Simulation summary

| Compound | Symmetry | Method | Density [g/cm³] | Mean distance to the nearest neighbour [Å] | Lattice constant a [Å] | Lattice constant b [Å] | Lattice constant c [Å] | Mean distance from Hg to its 6 nearest neighbours [Å] |
|---|---|---|---|---|---|---|---|---|
| Hg3Mg2S4Se | Imm2 | r2SCAN | 6.937 | 2.673 | 3.871 | 5.403 | 19.63 | 2.773 |